Simulation summary

Q: What does r2SCAN+rVV10 give for an M-phase (P21/c) HfO2 (111) film with 6 layers of metal ions and vacuum on both sides (unpassivated, 1 Al on Hf sites plus 1 interstitial H per 49 Å² surface cell, dopants in the subsurface cation layer) (remark: this method missed its lab check)?
A: The energy change on moving Al from the slab center to the given site (negative if downhill) is -0.181 eV per Al.

Q: What does PBEsol on r2SCAN+rVV10 geometries give for a free-standing (001) film of 6 cation layers cut from monoclinic (P21/c) ZrO2 (2×1 cell, bare, doped with 2 Al for Zr and 1 O vacancy per 54 Å² cell, dopants in the second cation layer) (remark: the same calculation in r2SCAN+rVV10 missed its lab check; the doped film is only metastable with the dopants in the middle)?
A: The energy change on moving Al from the slab center to the given site (negative if downhill) is -0.389 eV per Al.